Computed values

## hexagonal niobium disilicide (NbSi₂) (space group P6₂22), Be-for-Nb substitution
r2SCAN results
Bader charge on Be: 1.47 e
μ(Be): 0 μB
relaxation volume: -2.7 Å^3
minimum Be-Si distance: 2.28 angstrom
minimum Be-Nb distance: 2.79 angstrom